Simulation summary

Formula, Symmetry, Case, Method, Remark, Result
Mo, Im-3m, "cleavage through a sheet of In on Mo sites in the (100) plane, 2.52 In per nm² or 1 per 4 primitive cells of the plane, neutral cell, cut between atomic planes 1.58 Å apart", DFT (r2SCAN), r2SCAN probably overstates the clean faces' magnetism, cohesive stress at a rigid separation of 0.25 Å 26.8 GPa; cohesive stress at a rigid separation of 0.45 Å 35.2 GPa; cohesive stress at a rigid separation of 0.65 Å 37.2 GPa; cohesive stress at a rigid separation of 0.9 Å 34.4 GPa; cohesive stress at a rigid separation of 1.4 Å 24.1 GPa; cohesive stress at a rigid separation of 2.2 Å 10.8 GPa
a 5-atom Ni cluster on monolayer 1T-PtSe2, -, lowest flat-lying form, r²SCAN+rVV10, the flat form isn't level, "d_min(Ni-Ni) in the cluster 2.31 angstrom; d_min(Se_surf) 2.19 angstrom; total Bader charge of the cluster 0.90 e; net spin magnetization of the cluster by Hirshfeld partitioning 1.7 μ_B; adhesion energy of the cluster to the support, without cluster relaxation energy (positive = attractive) 5.58 eV"